First-principles data

Task: estimate the r2SCAN result for the 193Ir Mössbauer spectrum of LiNiIrF6 (#102).
Answer: Ir quadrupole splitting 1.09 mm/s, Ir-site Vzz 6.70 ×10²¹ V/m² and iridium electric field gradient (EFG) asymmetry parameter 0.59